DFT results

compound & space group & case & theory & remark & result \\
\hline
periclase (MgO) & - & interstitial zinc atom, charge +2 & r2SCAN + T-matrix & not checked against measurements; the defect's scattering is probably a little low; a charged defect's resonance can depend on the cell's size & lowest resonant phonon-scattering frequency, sharp or broad, from the scattering phase shifts 2.7 THz \\
Si3N4-covered Si(001) & - & Si atom (bonded to 1 H at 1.48 Å, 1 N at 1.80 Å and 2 Si at 2.41 to 2.47 Å; bonded to the added H; 0.5 Å into the Si from the interface) at interstitial H (charge -1; 1.0 Å into the Si from the interface) in a stack & r2SCAN ΔSCF on HSE06 geometries & atoms' shifts narrowly missed their lab check; one small model of the interface; the frozen core made Si's shifts 12% too large in test molecules & silicon 2p core-electron binding energy relative to its average inside the Si with the defect absent 0.13 eV \\
Mo(110)/m-HfO2(010)/Mo(110) stack with 5.6 extra O atoms per nm² & - & O atom (bonded to 2 Hf at 2.10 to 2.11 Å and 2 Mo at 2.12 to 2.18 Å; 2.6 Å from the defect's centre; 1.7 Å into the monoclinic HfO2(010) from the electrode's outer plane) at interstitial O (1.5 Å outside the electrode's outer plane) in a stack & r2SCAN ΔSCF & atoms' shifts narrowly missed their lab check; one small model of the interface & O 1s binding energy shift with respect to the same atom without the defect -0.13 eV \\
zirconium carbide (ZrC) & Fm-3m & in tension along [100], other stresses relaxed & r2SCAN & - & true stress at 1% tensile strain 4.09 GPa; true stress at 2.5% tensile strain 9.44 GPa; true stress at 5% tensile strain 16.6 GPa; true stress at 7.5% tensile strain 21.7 GPa \\
Co_5/ZnO(10-10) (wurtzite, bare surface) & - & unreacted with the surface & PBEsol & the same calculation in r2SCAN+rVV10 missed its lab check; rests on an intact structure that is metastable against reacting with the surface & flat-lying to heaped or upright conversion energy -0.56 eV \\
amorphous phase of In-Ga-Zn-O with 5:1:3 cation stoichiometry & - & O atom (bonded to 2 In, 1 Ga and 1 Zn; 2.95 Å from the defect) at an O vacancy holding two H (charge +2; as one H on metal and a hydroxyl; the missing O was bonded to 2 In, 1 Ga and 1 Zn; nearest metals In at 2.2 Å, Zn at 2.2 Å, In at 2.3 Å, Ga at 2.3 Å and In at 3.4 Å) & r2SCAN & such values missed their lab check; a learned potential made the glass & ¹⁷O QCC (C_Q) -2.23 MHz; quadrupolar asymmetry parameter η_Q 0.66 \\
bare Si(001)-2×1 & - & band of the Ge-Si stretch of SiH bonded to two Cl and Ge (one mode per cell) at the reacting site after the step SiH2Cl2(g) → SiHCl2* + H* (at neighbouring atoms of two dimers in one row (bare Ge and bare Ge)), 2.4 nm² cell & rev-vdW-DF2 & the product may have lower forms & harmonic frequency 339 cm⁻¹ \\
a free-standing (001) film of 3 cation layers cut from polar orthorhombic (Pca21) Hf0.5Zr0.5O2 & - & polar axis c, Hf and Zr in alternate planes, 1×2 cell, with 1 × (O²⁻ added on the positive face and O²⁻ taken off on the negative face) per 53 Å² cell & PBEsol on r2SCAN+rVV10 geometries & not checked against measurements; the bare film is only metastable; it may have no barrier to the lower form; only metastable & energy change relative to the bare film per pair of surface charges added (negative = favorable) -2.048 eV \\